Calculations on CaPdAl₆ [P4/mmm, No. 123] (ε_biax = -2.4% in the (001) plane) with DFT (r2SCAN) (remark: without LO-TO splitting) yield a top optical phonon of 399 cm-1.
Calculations on LiCd₂GaS₄ [I-42m, No. 121] (ε_biax = +1.5% in the (001) plane) with DFT (PBEsol) (remark: without LO-TO splitting) yield a top optical phonon of 340 cm-1.
Calculations on Ta2NbRu [P4/mmm] (-1.5% biaxial strain in the (100) plane) with DFT (r2SCAN) (remark: without LO-TO splitting) yield a top optical phonon of 263 cm-1.
With PET-OMAD-S (machine-learned potential), we obtain for ordered MgSe₀.₂₅Te₀.₇₅ [I-42m, No. 121] (remark: without LO-TO splitting) a top optical phonon of 285 cm-1.
With PET-MAD-S 1.6 (machine-learned potential), we obtain for MoPtAl₂ [P4/mmm, No. 123] (under biaxial strain of -3% in the (001) plane, other dimensions fixed) (remark: without LO-TO splitting) a top optical phonon of 418 cm-1.
With optB88-vdW, we obtain for ordered In₀.₂₅Al₀.₇₅P₀.₅Sb₀.₅ [R3m, No. 160] (remark: without LO-TO splitting) a top optical phonon of 418 cm-1.
With hybrid DFT (HSE06), we obtain for Rb₄GaBr₅ [I4, No. 79] (remark: without LO-TO splitting) a top optical phonon of 115 cm-1.
Calculations on TaIr [P4/mmm] (+1.5% uniaxial strain along [100], other dimensions held) with hybrid DFT (HSE06) (remark: without LO-TO splitting) yield a top optical phonon of 171 cm-1.
Calculations on V₃Zn₆Al₂Ga [C2/m, No. 12] (under biaxial strain of -2.25% in the (001) plane, other dimensions fixed) with DFT (r2SCAN) (remark: without LO-TO splitting) yield a top optical phonon of 393 cm-1.
Calculations on Sr2PtZn [R3m] with DFT (PBEsol) (remark: without LO-TO splitting) yield a top optical phonon of 194 cm-1.
Calculations on CdI2-type SnSe₂ with r2SCAN+D3(BJ) (remark: without LO-TO splitting) yield a top optical phonon of 251 cm-1.
With DFT (r2SCAN), we obtain for TaW2Mo [Immm] (remark: without LO-TO splitting) a top optical phonon of 254 cm-1.
With DFT (r2SCAN), we obtain for Na₂PbSnCl₆ [R3, No. 146] (remark: without LO-TO splitting) a top optical phonon of 232 cm-1.
With DFT (PBEsol), we obtain for InHgBi₂P₂ [Pm, No. 6] (keeping the InHgBi₂As₂ lattice) (remark: without LO-TO splitting) a top optical phonon of 210 cm-1.
Calculations on ordered Sn₀.₅Ge₀.₄Si₀.₁ [Imm2, No. 44] (under 4 GPa) with PET-OMat-S (machine-learned potential) (remark: without LO-TO splitting) yield a top optical phonon of 347 cm-1.
With DFT (r2SCAN), we obtain for Sb2Al3P5 [I-4m2] (at 3 GPa) (remark: without LO-TO splitting) a top optical phonon of 477 cm-1.